## Ba₂ZnIn, (110)-cut slab, about 14 Å thick, with Ca for the outermost Ba
DFT (r2SCAN) results
work function: 3.21 eV

## BaRhZn₂ in R3m, No. 160, (11-20) surface plane, 6.5 Å film
DFT-PBEsol results
work function: 3.08 eV